Simulation summary

Within r²SCAN, the SrCa3Cu (10-1) surface (#11) is found to have a work function φ of 2.69 eV.
the Sr2Rh3Ge (01-12) surface (#166) was studied in r²SCAN, where its work function φ equals 3.08 eV.
Within r²SCAN, the HfTa2C2 (0001) surface (#166) is found to have a work function φ of 5.02 eV.
the LuFe2Si2 (103) surface (#139) was studied in r²SCAN, where its work function φ equals 4.07 eV.
Within r²SCAN, the (11-3) surface of Sr2Pd2Sb (C2/c) is found to have a work function φ of 3.13 eV.
The (11-22) surface of Zr5CuSn3 (P63/mcm) was studied in r²SCAN, where its work function φ equals 3.85 eV.
The (101) surface of Ti4NbSiSb2 (I4/mcm) was studied in r²SCAN, where its work function φ equals 3.82 eV.
The (101) surface of NbGa3 (I4/mmm) was studied in r²SCAN, where its work function φ equals 4.44 eV.
Within r²SCAN, the (20-3) surface of V32N3 (P2/m) is found to have a work function φ of 3.81 eV.
Within r²SCAN, the (010) surface of Ca2Cu2Si (C2/c) is found to have a work function φ of 3.17 eV.
the Na2Ti2Sb2O (001) surface (#139) was studied in r²SCAN, where its work function φ equals 2.57 eV.
the Pd3Pb2As (510) surface (#36) was studied in r²SCAN, where its work function φ equals 4.16 eV.
Within GGA-PBEsol, the YSc2Mg2 (041) surface (#63) is found to have a work function φ of 3.25 eV.
Within r²SCAN, the UCo4B (11-22) surface (#191) is found to have a work function φ of 4.07 eV.
The (101) surface of MAB phase Mn2AlB2 (Cmmm) was studied in r²SCAN, where its work function φ equals 4.75 eV.
The (1-11) surface of Ti8GeSi7 (P-1) was studied in r²SCAN, where its work function φ equals 4.44 eV.
Within r²SCAN, the LaNi2Si (131) surface (#63) (non-spin-polarized) is found to have a work function φ of 3.54 eV.
Within r²SCAN, the σ-Ta11Pt4 (301) surface is found to have a work function φ of 4.08 eV.
Within GGA-PBEsol, the Sc5Ge4 (101) surface (#62) is found to have a work function φ of 4.03 eV.
Within r²SCAN, the monoclinic CoGe (010) surface (#12) (non-spin-polarized) is found to have a work function φ of 4.92 eV.
Within r²SCAN, the (110) surface of VMo4Si3 (I4/mcm) is found to have a work function φ of 4.79 eV.
The (010) surface of TmAuGa2 (Cmcm) was studied in r²SCAN, where its work function φ equals 4.47 eV.
the CsAu2Bi2 (100) surface (#11) was studied in r2SCAN+rVV10, where its work function φ equals 3.50 eV.
Within GGA-PBEsol, the Al5Ge (110) surface (#65) is found to have a work function φ of 4.31 eV.
Within r²SCAN, the HfPdGa2 (010) surface (#62) is found to have a work function φ of 4.44 eV.
Within r2SCAN+rVV10, the HgBiSb (010) surface (#12) is found to have a work function φ of 4.15 eV.
Within r²SCAN, the HfCrSi (013) surface (#62) is found to have a work function φ of 4.14 eV.
The (001) surface of CeCo2Si2 (I4/mmm) was studied in r²SCAN, where its work function φ equals 2.34 eV.
the ordered NiSn0.25Ge0.75 (10-3) surface (#11) (non-spin-polarized) was studied in r²SCAN, where its work function φ equals 4.42 eV.
the CoNiAl2 (102) surface (#123) was studied in r²SCAN, where its work function φ equals 4.79 eV.
Within r²SCAN, the Hf3FeSi3 (20-1) surface (#12) is found to have a work function φ of 3.50 eV.
the Sc2GeSe (10-14) surface (#166) was studied in r2SCAN+rVV10, where its work function φ equals 4.15 eV.